Compound & Space group & Theory & Result \\
\hline
BaInSn & P63/mmc & r2SCAN meta-GGA & Ba 5p PDOS per atom integrated over occupied states 6.0; band center ε_5p − E$_F$ of occupied Ba states -14.19 eV; In 5s PDOS per atom integrated over occupied states 1.3; band center ε_5s − E$_F$ of occupied In states -5.84 eV; In 5p PDOS per atom integrated over occupied states 2.3; band center ε_5p − E$_F$ of occupied In states -2.83 eV \\
Ga$_2$Ni$_2$Ca & I4/mmm, no. 139 & r2SCAN meta-GGA & Ni 3d PDOS per atom integrated over occupied states 8.9; band center ε_3d − E$_F$ of occupied Ni states -1.97 eV; Ga 4s PDOS per atom integrated over occupied states 1.4; band center ε_4s − E$_F$ of occupied Ga states -6.69 eV; Ga 4p PDOS per atom integrated over occupied states 2.6; band center ε_4p − E$_F$ of occupied Ga states -2.70 eV \\
RbNa2LiI4 & Cmcm & r2SCAN+rVV10 & Rb 4p PDOS per atom integrated over occupied states 6.0; VBM-referenced center of mass of the occupied Rb 4p partial DOS -9.80 eV; I 5p PDOS per atom integrated over occupied states 5.7; VBM-referenced center of mass of the occupied I 5p partial DOS -1.00 eV \\
Ag$_2$LaSr & Amm2, no. 38 & r2SCAN meta-GGA & La 5d PDOS per atom integrated over occupied states 2.4; band center ε_5d − E$_F$ of occupied La states -1.49 eV; La 4f PDOS per atom integrated over occupied states 0.1; band center ε_4f − E$_F$ of occupied La states -1.72 eV; Ag 4d PDOS per atom integrated over occupied states 9.8; band center ε_4d − E$_F$ of occupied Ag states -5.12 eV \\
PtAu2 & P-3m1 & r2SCAN meta-GGA & Pt 5d PDOS per atom integrated over occupied states 9.1; band center ε_5d − E$_F$ of occupied Pt states -2.75 eV; Au 5d PDOS per atom integrated over occupied states 9.7; band center ε_5d − E$_F$ of occupied Au states -4.29 eV \\
InAgLa$_2$ & P4/mmm, no. 123 & r2SCAN meta-GGA & In 5s PDOS per atom integrated over occupied states 1.2; band center ε_5s − E$_F$ of occupied In states -5.30 eV; In 5p PDOS per atom integrated over occupied states 2.0; band center ε_5p − E$_F$ of occupied In states -1.40 eV \\
Bi$_3$NiTe & P2$_1$/m, no. 11 & r2SCAN+rVV10 & Ni 3d PDOS per atom integrated over occupied states 8.9; band center ε_3d − E$_F$ of occupied Ni states -2.09 eV; Bi 6s PDOS per atom integrated over occupied states 1.9; band center ε_6s − E$_F$ of occupied Bi states -11.01 eV; Bi 6p PDOS per atom integrated over occupied states 3.0; band center ε_6p − E$_F$ of occupied Bi states -3.27 eV \\
Co$_3$Fe$_{13}$ & Amm2, no. 38 & r2SCAN meta-GGA & Fe 3d PDOS per atom integrated over occupied states 6.8; band center ε_3d − E$_F$ of occupied Fe states -2.43 eV; Co 3d PDOS per atom integrated over occupied states 7.8; band center ε_3d − E$_F$ of occupied Co states -2.64 eV \\
GaV$_4$C$_2$P & P-6m2, no. 187 & r2SCAN meta-GGA & C 2p PDOS per atom integrated over occupied states 3.3; band center ε_2p − E$_F$ of occupied C states -4.70 eV; P 3p PDOS per atom integrated over occupied states 3.6; band center ε_3p − E$_F$ of occupied P states -4.67 eV \\
CaPd8 & I4/mmm & r2SCAN meta-GGA & Pd 4d PDOS per atom integrated over occupied states 9.4; band center ε_4d − E$_F$ of occupied Pd states -2.33 eV \\
Pd4Au4Sn & I4/mmm & r2SCAN meta-GGA & Sn 5p PDOS per atom integrated over occupied states 2.6; band center ε_5p − E$_F$ of occupied Sn states -4.78 eV \\
U$_2$SbO$_2$ & I4/mmm, no. 139 & r2SCAN meta-GGA & U 6d PDOS per atom integrated over occupied states 1.8; band center ε_6d − E$_F$ of occupied U states -4.68 eV; U 5f PDOS per atom integrated over occupied states 3.0; band center ε_5f − E$_F$ of occupied U states -0.92 eV; Sb 5s PDOS per atom integrated over occupied states 1.5; band center ε_5s − E$_F$ of occupied Sb states -9.21 eV \\
TlCrGeS3 & P21/m & r2SCAN meta-GGA & Tl 6s PDOS per atom integrated over occupied states 1.8; VBM-referenced center of mass of the occupied Tl 6s partial DOS -5.59 eV; Tl 6p PDOS per atom integrated over occupied states 0.9; Cr 3d PDOS per atom integrated over occupied states 4.7; VBM-referenced center of mass of the occupied Cr 3d partial DOS -2.90 eV; Ge 4s PDOS per atom integrated over occupied states 1.6 \\
GaCr$_2$N MAX phase & - & r2SCAN meta-GGA & N 2p PDOS per atom integrated over occupied states 4.2; band center ε_2p − E$_F$ of occupied N states -5.87 eV \\
Zr$_6$C$_3$O$_2$N & C2/m, no. 12 & r2SCAN meta-GGA & Zr 4d PDOS per atom integrated over occupied states 2.7; band center ε_4d − E$_F$ of occupied Zr states -3.94 eV; C 2p PDOS per atom integrated over occupied states 3.3; band center ε_2p − E$_F$ of occupied C states -3.68 eV; O 2p PDOS per atom integrated over occupied states 5.0; band center ε_2p − E$_F$ of occupied O states -6.57 eV \\
GaTi$_6$C$_4$ & Cmcm, no. 63 & r2SCAN meta-GGA & Ti 3d PDOS per atom integrated over occupied states 2.8; band center ε_3d − E$_F$ of occupied Ti states -2.49 eV; Ga 4s PDOS per atom integrated over occupied states 1.2; band center ε_4s − E$_F$ of occupied Ga states -6.68 eV; Ga 4p PDOS per atom integrated over occupied states 2.6; band center ε_4p − E$_F$ of occupied Ga states -2.18 eV \\
MnTl$_3$O$_6$ & R-3, no. 148 & r2SCAN meta-GGA & O 2p PDOS per atom integrated over occupied states 4.9; band center ε_2p − E$_F$ of occupied O states -4.11 eV \\
Ta2MoTe6 & Cm & r2SCAN+rVV10 & Ta 5d PDOS per atom integrated over occupied states 4.1; band center ε_5d − E$_F$ of occupied Ta states -2.32 eV; Mo 4d PDOS per atom integrated over occupied states 5.4; band center ε_4d − E$_F$ of occupied Mo states -2.15 eV; Te 5s PDOS per atom integrated over occupied states 1.8; band center ε_5s − E$_F$ of occupied Te states -11.20 eV \\
PtY$_3$Te & P2$_1$/m, no. 11 & r2SCAN+rVV10 & Te 5p PDOS per atom integrated over occupied states 4.5; band center ε_5p − E$_F$ of occupied Te states -4.11 eV \\
WKRb$_2$O$_3$F$_3$ & Fmm2, no. 42 & r2SCAN meta-GGA & O 2p PDOS per atom integrated over occupied states 4.9; VBM-referenced center of mass of the occupied O 2p partial DOS -1.57 eV; F 2p PDOS per atom integrated over occupied states 5.7; VBM-referenced center of mass of the occupied F 2p partial DOS -3.81 eV \\
Fe$_4$Sc$_3$Ge$_2$Si$_2$ & Immm, no. 71 & r2SCAN meta-GGA & Ge 4p PDOS per atom integrated over occupied states 3.3; band center ε_4p − E$_F$ of occupied Ge states -2.95 eV; Si 3p PDOS per atom integrated over occupied states 3.3; band center ε_3p − E$_F$ of occupied Si states -3.57 eV \\
Au5GeSb4 & I4/mmm & r2SCAN meta-GGA & Au 5d PDOS per atom integrated over occupied states 9.6; band center ε_5d − E$_F$ of occupied Au states -4.89 eV; Ge 4s PDOS per atom integrated over occupied states 1.8; band center ε_4s − E$_F$ of occupied Ge states -8.05 eV; Ge 4p PDOS per atom integrated over occupied states 2.6; band center ε_4p − E$_F$ of occupied Ge states -3.34 eV \\
NaGe$_3$P$_3$ & Pmc2$_1$, no. 26 & r2SCAN meta-GGA & Ge 4s PDOS per atom integrated over occupied states 1.4; VBM-referenced center of mass of the occupied Ge 4s partial DOS -8.31 eV; Ge 4p PDOS per atom integrated over occupied states 2.5; P 3p PDOS per atom integrated over occupied states 3.7; VBM-referenced center of mass of the occupied P 3p partial DOS -2.88 eV \\
LaMg2Sn2 & I4/mmm & r2SCAN meta-GGA & Sn 5p PDOS per atom integrated over occupied states 3.6; band center ε_5p − E$_F$ of occupied Sn states -2.53 eV \\